With ωB97M-V//ωB97X-D3(BJ), we obtain for gas-phase HfF(NH2) fragmenting into Hf(NH2) and atomic fluorine (remark: not checked against measurements; the spin-orbit correction may lower a closed shell slightly too much) a bond dissociation energy at 0 K of 6.84 eV.
Calculations on the reaction O(surface) + 2 HF(g) → 2 F(surface) + H2O(g) on alpha-cristobalite SiO2(101) initially bearing 4.9 × 10¹⁴ F/cm², with one O replaced by 2 F at each of 2.5 × 10¹⁴ sites/cm² (1.63 nm² cell) with RPBE//r²SCAN+rVV10 (remark: not checked against measurements) yield a coverage-averaged reaction energy, 0 → this coverage of -0.71 eV and an avg. reaction energy, initial coverage 1.8 nm⁻², final coverage as stated of -1.33 eV.
Calculations on interstitial H2 in an amorphous In–Ga–Zn oxide with atomic ratio In:Ga:Zn = 3:2:1 (mean over sites beside voids, Fermi level at the conduction band minimum, against H2 gas) with HISS (remark: a learned potential made the glass; not checked against measurements) yield a defect formation energy for undissociated H2 at charge 0 of 0.22 eV.
With HSE06, we obtain for the (V_{Zn}–Cu_{Zn}) defect complex in zinc oxide (charge -1, spin 1, about Cs symmetry, nucleus: O with 1 Cu at 1.93 Å and 3 Zn at 1.96 to 2.00 Å, 1.93 Å from the atom with the most spin) a ¹⁷O isotropic hyperfine coupling constant of -6.53 MHz, an A_dip(¹⁷O) (A∥ = A_iso + 2A_dip) of 3.84 MHz, a ¹⁷O quadrupolar coupling constant CQ of 0.76 MHz, an EFG asymmetry (Vxx − Vyy)/Vzz of 0.72, a Voronoi atomic spin population ρ of 0.084 electrons and an atomic s spin population ρs (PAW sphere) of 0.002 electrons.
With PBEsol, we obtain for anatase-type TiO2 with Ti-site co-doping by 1 Zn and 2 Ta per 8 formula units (lowest arrangement found, stress-free, space group Cm, the ideal anatase cell's axes a ≤ b) (remark: not checked against measurements; includes local shifts around the defects) a mean polar displacement Δ_Ti along a of 0.000 Å, a b component of the average Ti polar displacement of 0.014 Å and a polar displacement parallel to c averaged over titanium sites of 0.023 Å.
With RPBE ΔSCF on r²SCAN+rVV10 geometries, we obtain for an F atom (bonded to Ti of the surface; one of 3 alike) of reacted NF3 (split into N (on N and Ti) and 3 × F (on Ti)) on clean TiN(100) surface (coverage 0.86 per nm²) (remark: not checked against measurements; other products may be lower) a F 1s binding energy shift relative to F bonded to N in gas-phase NF3 (work function of the adsorbate-free surface added) of -8.07 eV.
With rev-vdW-DF2, we obtain for HfBr4 adsorbed on the Si-terminated HfSi(210) surface (b < c < a) a d(Hf_ads–Si_surf), shortest of 2.67 Å, a shortest bond from adsorbate Hf to surface Hf of 3.32 Å, a d(Br_ads–Hf_surf), shortest of 2.67 Å and a longest Hf-Br bond length in the adsorbate of 2.71 Å.
Calculations on the polar Pca2₁ phase of Hf0.25Zr0.75O2 with 3.12 cat.% Ge (stress-free, one quasi-random Zr24Hf7GeO64 cell, single domain, axis 1 the long one and 3 along the polarization as counted from fluorite) with r²SCAN+rVV10 (remark: not checked against measurements) yield an elastic stiffness C11 of 353 GPa, an elastic stiffness C22 of 388 GPa, an elastic stiffness C33 of 384 GPa, an elastic stiffness C23 of 129 GPa, an elastic stiffness C13 of 106 GPa and an elastic stiffness C12 of 135 GPa.
With r²SCAN, we obtain for a Zn atom (bonded to 4 O; 3.68 Å from the defect) at an O vacancy (charge 0; the missing O was bonded to 2 Ga and 1 Zn; nearest metals Ga at 1.4 Å, Ga at 1.5 Å, Zn at 2.8 Å, In at 2.9 Å and In at 3.4 Å) in am-InGaZnO4 (remark: such values missed their lab check; a learned potential made the glass; includes a lasting rearrangement of the glass) a ⁶⁷Zn NQCC (C_Q) of 24.7 MHz and an electric-field-gradient (EFG) asymmetry η of 0.73.
With ωB97M-V//ωB97X-D3(BJ), we obtain for gaseous Ru(EtCp)Me(CO)2 (name: dicarbonyl(ethylcyclopentadienyl)(methyl)ruthenium) an E(cation//cation) − E(cation//neutral) of -0.57 eV.
Calculations on a vacant Si site on the Pd/Si-terminated (10-10) facet of Pd2Si (structure type Fe2P) (ideal cut, lowest-energy termination) with r²SCAN (remark: not checked against measurements; the crystal distorts easily, so it may depend on the cell) yield a magnitude of the imaginary mode frequency at the saddle point for the hop along [001] of 0.5 THz.
Calculations on the gas-phase reaction VCl3Br → VCl3 + Br with a collision-limit estimate on ωB97M-V//PBE0-D3(BJ) (remark: not checked against measurements; unsure, as CCSD(T) disagrees) yield an upper limit of log10 k∞ (k∞ in s⁻¹) at 200 °C of -5.6, an upper limit of log10 k∞ (k∞ in s⁻¹) at 300 °C of -1.7 and an upper limit of log10 k∞ (k∞ in s⁻¹) at 400 °C of 1.0.
Calculations on germanium atom replacing selenium in a free-standing 2H-WSe2 monolayer with dielectric-dependent range-separated hybrid r²SCAN yield a q at EF = E_VBM + Eg/2 of -1 e, a highest accessible stable charge state q of 1 e and a most negative stable charge state of -2 e.
Calculations on the reaction P=O + NH3 → P(NH2)-OH of one molecule with one P=O bond in P-doped silica glass (PSG, atomic P/Si = 1/8, Si32P4O74 supercell) (at one 1.45 Å bond picked for a low transition state, with the attacked P bonded to 4 O, and the double bond's O to 1 P) with transition-state theory on r²SCAN+rVV10 (remark: not checked against measurements; the glass is a bond-switching model; other bonds change too; may be several orders of magnitude too high; no tunnelling or back reaction) yield a log10 of the reaction rate per bond in s⁻¹ at 25 °C, in equilibrium with the gas at 1 bar of -13.6.
Calculations on cyclic CCH2CH2CCHCH2CH2CH adsorbed on the Ir(211) surface with r²SCAN+rVV10//rev-vdW-DF2 (remark: the same calculation in rev-vdW-DF2 missed its lab check) yield an E_f (vs. CH4(g), H2(g)) of 6.32 eV.
With HSE06//r²SCAN+rVV10, we obtain for the hydroxylated (0001) face of hexagonal-phase La2O3 in a rearranged configuration with OH, after adsorbing 6.7 molecules of HF per square nanometer (1.20 nm² cell) (remark: a rebuilt layer, which a real surface needn't reach) a change in vacuum level on surface modification, aligned to the potential in the slab interior of 1.09 eV.